First-principles data

Calculations on PbBiTe4 (P-3m1) (temperature: 600, bands: hse06, carriers: holes, doping: 19) with phonons at Γ and the response to a field (r2SCAN) yield an effective polar-optical-phonon (POP) energy of 15 meV.
Calculations on Ge1 Li6 Sb6 Sn1 Te14 (R3, rhombohedral) (temperature: 600, bands: hse06, carriers: electrons, doping: 19) with phonons at Γ and the response to a field (r2SCAN) yield an effective polar-optical-phonon (POP) energy of 17 meV.